Simulation summary

Task: estimate the PET-OMat-S (machine-learned potential) result for molybdenum (P6/mmm) (remark: doubtful: the cell is unstable against strain in DFT).
Answer: elastic constant C11 281.3 GPa, elastic constant C12 206.9 GPa, elastic constant C13 142.2 GPa, elastic constant C33 491.1 GPa and elastic constant C44 -42.62 GPa

Task: estimate the PET-OMAD-S (machine-learned potential) result for Sn3In3Au4Sb2 (R3m).
Answer: elastic constant C11 72.94 GPa, elastic constant C12 64.13 GPa, elastic constant C13 63.67 GPa, elastic constant C33 74.31 GPa and elastic constant C44 5.22 GPa

Q: What does PET-OMat-S (machine-learned potential) give for ZnPb2MgTe4 (I-4)?
A: The elastic constant C11 is 39.01 GPa, the elastic constant C12 is 29.11 GPa, the elastic constant C13 is 25.88 GPa, the elastic constant C33 is 31.19 GPa and the elastic constant C44 is 3.96 GPa.

Task: estimate the SevenNet-l3i5 (machine-learned potential) result for MnLaMg2Ba (P4/mmm).
Answer: elastic constant C11 56.35 GPa, elastic constant C12 9.96 GPa, elastic constant C13 13.06 GPa, elastic constant C33 127.5 GPa and elastic constant C44 -0.07 GPa

Q: What does PET-MAD-S 1.6 (machine-learned potential) give for VRb2FrTe4 (I-42m)?
A: The elastic constant C11 is 26.82 GPa, the elastic constant C12 is 5.75 GPa, the elastic constant C13 is 4.42 GPa, the elastic constant C33 is 25.57 GPa and the elastic constant C44 is -2.31 GPa.

Q: What does PET-OMat-S (machine-learned potential) give for PbZn4SSe4 (I-4m2)?
A: The elastic constant C11 is 80.78 GPa, the elastic constant C12 is 22.86 GPa, the elastic constant C13 is 42.87 GPa, the elastic constant C33 is 78.51 GPa and the elastic constant C44 is -335.2 GPa.

Q: What does MACE-MPA-0 (machine-learned potential) give for Al2Ca (R-3m) (remark: doubtful: it relaxed to a cell whose proportions differ from the given one's by over 8%)?
A: The elastic constant C11 is 29.68 GPa, the elastic constant C12 is 25.84 GPa, the elastic constant C13 is 33.97 GPa, the elastic constant C33 is 82.26 GPa and the elastic constant C44 is 36.99 GPa.

Q: What does DFT (PBEsol) give for SbTlF6 (R-3)?
A: The elastic constant C11 is 5.63 GPa, the elastic constant C12 is 0.97 GPa, the elastic constant C13 is 3.23 GPa, the elastic constant C33 is 8.15 GPa and the elastic constant C44 is 5.26 GPa.

Q: What does DFT (PBEsol) give for CoPd2PtNi4 (P4/mmm)?
A: The elastic constant C11 is 315.1 GPa, the elastic constant C12 is 180.9 GPa, the elastic constant C13 is 188.0 GPa, the elastic constant C33 is 292.2 GPa, the elastic constant C44 is 131.9 GPa and the Poisson's ratio (Hill average) is 0.315.

Task: estimate the PET-OMat-S (machine-learned potential) result for ReCuPb2O6 (Fm-3m).
Answer: elastic constant C11 93.68 GPa, elastic constant C12 134.5 GPa and elastic constant C44 37.70 GPa

Task: estimate the DFT (PBEsol) result for Y2Li2In (P4/mbm).
Answer: elastic constant C11 42.12 GPa, elastic constant C12 48.22 GPa, elastic constant C13 28.50 GPa, elastic constant C33 68.24 GPa and elastic constant C44 18.96 GPa

Task: estimate the MACE-MPA-0 (machine-learned potential) result for Fe3Ti (Pm-3m) (remark: doubtful: the cell is unstable against strain in DFT).
Answer: elastic constant C11 90.54 GPa, elastic constant C12 154.2 GPa and elastic constant C44 90.14 GPa

Task: estimate the MACE-MPA-0 (machine-learned potential) result for Fe3Pt2Co3 (R-3m).
Answer: elastic constant C11 317.2 GPa, elastic constant C12 169.1 GPa, elastic constant C13 128.2 GPa, elastic constant C33 373.3 GPa and elastic constant C44 13.54 GPa

Q: What does HSE06 hybrid DFT give for LaO2 (Fm-3m) (remark: doubtful: the cell is unstable against strain in DFT)?
A: The elastic constant C11 is -164.2 GPa, the elastic constant C12 is 299.5 GPa and the elastic constant C44 is 51.71 GPa.

Task: estimate the PET-OMat-S (machine-learned potential) result for cesium lithium tungstate (I-4) (remark: doubtful: the cell is unstable against strain in DFT).
Answer: elastic constant C11 31.47 GPa, elastic constant C12 13.26 GPa, elastic constant C13 16.73 GPa, elastic constant C33 28.30 GPa and elastic constant C44 -12.54 GPa

Q: What does PET-OMAD-S+D3(BJ) (machine-learned potential) give for Zn3PbTe4 (I-42m)?
A: The elastic constant C11 is 52.76 GPa, the elastic constant C12 is 37.67 GPa, the elastic constant C13 is 36.90 GPa, the elastic constant C33 is 52.00 GPa and the elastic constant C44 is -7.25 GPa.

Task: estimate the SevenNet-0 (machine-learned potential) result for ZnSnPb2Te4 (R-3m).
Answer: elastic constant C11 44.47 GPa, elastic constant C12 46.52 GPa, elastic constant C13 35.42 GPa, elastic constant C33 65.12 GPa and elastic constant C44 14.69 GPa

Task: estimate the HSE06 hybrid DFT result for HgSrAs (P-6m2) (remark: doubtful: the cell is unstable against strain in DFT).
Answer: elastic constant C11 35.33 GPa, elastic constant C12 94.79 GPa, elastic constant C13 16.27 GPa, elastic constant C33 62.56 GPa and elastic constant C44 21.57 GPa

Q: What does vdW-DF-cx give for CsCl3 (R-3m) (remark: doubtful: it relaxed to a cell whose proportions differ from the given one's by over 8%)?
A: The elastic constant C11 is 14.28 GPa, the elastic constant C12 is 9.66 GPa, the elastic constant C13 is 7.30 GPa, the elastic constant C33 is 6.37 GPa and the elastic constant C44 is -2.21 GPa.

Task: estimate the HSE06 hybrid DFT result for CdTa2 (I4/mmm) (remark: doubtful: differences from other cells or methods may come from unequal k-meshes, smearings or other settings).
Answer: elastic constant C11 171.6 GPa, elastic constant C12 195.9 GPa, elastic constant C13 105.6 GPa, elastic constant C33 186.7 GPa and elastic constant C44 114.8 GPa

Q: What does DFT (PBEsol) give for Ru6BSi2 (P-62m) (remark: doubtful: the cell is unstable against strain in DFT)?
A: The elastic constant C11 is 333.2 GPa, the elastic constant C12 is 373.9 GPa, the elastic constant C13 is 189.9 GPa, the elastic constant C33 is 512.1 GPa and the elastic constant C44 is 162.8 GPa.

Task: estimate the r2SCAN meta-GGA result for V2O (P-3m1) (remark: doubtful: the cell is unstable against strain in DFT).
Answer: elastic constant C11 315.6 GPa, elastic constant C12 248.1 GPa, elastic constant C13 152.6 GPa, elastic constant C33 503.4 GPa and elastic constant C44 -620.3 GPa

Q: What does PET-OMAD-S (machine-learned potential) give for ZnSn4Se2Te3 (R3m)?
A: The elastic constant C11 is 27.99 GPa, the elastic constant C12 is 65.10 GPa, the elastic constant C13 is 35.10 GPa, the elastic constant C33 is 66.50 GPa and the elastic constant C44 is -0.54 GPa.

Task: estimate the EAM (force field) result for Al3Cu5Pt4 (P3m1).
Answer: elastic constant C11 194.0 GPa, elastic constant C12 120.5 GPa, elastic constant C13 95.22 GPa, elastic constant C33 221.8 GPa and elastic constant C44 11.51 GPa

Q: What does SevenNet-l3i5 (machine-learned potential) give for Ti3Cu5 (P4/mmm)?
A: The elastic constant C11 is 138.0 GPa, the elastic constant C12 is 141.2 GPa, the elastic constant C13 is 116.3 GPa, the elastic constant C33 is 195.9 GPa and the elastic constant C44 is 53.75 GPa.

Q: What does SevenNet-0 (machine-learned potential) give for Mn2SbN (P-6m2) (remark: not the ground state)?
A: The elastic constant C11 is 129.7 GPa, the elastic constant C12 is 108.7 GPa, the elastic constant C13 is 61.73 GPa, the elastic constant C33 is 184.2 GPa and the elastic constant C44 is -0.27 GPa.

Task: estimate the r2SCAN meta-GGA result for GaRh3 (Fm-3m) (remark: doubtful: the cell is unstable against strain in DFT).
Answer: elastic constant C11 207.2 GPa, elastic constant C12 224.4 GPa and elastic constant C44 101.2 GPa

Q: What does MACE-MPA-0 (machine-learned potential) give for ZnFeTa4 (P4/mmm)?
A: The elastic constant C11 is 227.8 GPa, the elastic constant C12 is 116.3 GPa, the elastic constant C13 is 146.1 GPa, the elastic constant C33 is 208.6 GPa and the elastic constant C44 is 50.44 GPa.

Task: estimate the PET-OMAD-S (machine-learned potential) result for SnHgPb2S4 (R-3m) (remark: doubtful: the cell is unstable against strain in DFT).
Answer: elastic constant C11 50.48 GPa, elastic constant C12 82.65 GPa, elastic constant C13 49.94 GPa, elastic constant C33 77.20 GPa and elastic constant C44 -21.79 GPa

Task: estimate the PET-MAD-S 1.6 (machine-learned potential) result for AgPtF6 (R-3).
Answer: elastic constant C11 45.67 GPa, elastic constant C12 23.58 GPa, elastic constant C13 27.63 GPa, elastic constant C33 51.76 GPa and elastic constant C44 0.59 GPa

Task: estimate the HSE06 hybrid DFT result for ScFe2CoC (P4/mmm) (remark: doubtful: the cell is unstable against strain in DFT).
Answer: elastic constant C11 187.7 GPa, elastic constant C12 52.29 GPa, elastic constant C13 79.16 GPa, elastic constant C33 256.1 GPa and elastic constant C44 -198.2 GPa

Task: estimate the DFT-LDA result for InNa2H5 (P4/mmm) (remark: doubtful: the cell is unstable against strain in DFT).
Answer: elastic constant C11 40.11 GPa, elastic constant C12 -0.19 GPa, elastic constant C13 10.78 GPa, elastic constant C33 83.78 GPa and elastic constant C44 -13.23 GPa